Calculated properties

At the DFT-PBE level, ordered Mg0.4Cd0.2Hg0.4Te (No. 119) (biaxial ε∥ = +1.5%, (110) plane) shows an electron effective mass m* of 0.07 m_0.